Calculated properties

Task: estimate the r²SCAN result for the 119Sn Mössbauer spectrum of GaSnO(BO3) (Pnma).
Answer: isomer shift at Sn nuclei (CaSnO3 or SnO2 standard) 3.08 mm/s, ΔEQ(Sn) 1.56 mm/s, tin electric field gradient (Vzz) -18.8 ×10²¹ V/m² and asymmetry parameter of the electric field gradient at Sn 0.07